Calculated properties

At the PBE level, O substituting for P in Al2NP (space group C222) (under +0.8% of biaxial strain in the (110) plane (on the ordered crystal's own axes), 1 in 8) shows an a of 4.786 Å, a b-axis length of 4.993 Å, a length of lattice vector c of 4.954 Å, an average nearest-neighbor distance at the 4-coordinate dopant site of 2.065 Å and a relative change in mean atomic volume of -2.680 %.